Within rSCAN, PdPt$_3$Ge$_2$Si$_2$ [#6] (remark: doubtful: it includes the strain energy of another functional's geometry) is found to have a mixing energy relative to Pd$_2$GeSi and Pt$_2$GeSi in the Pmn21 structure of -13.40 meV per atom.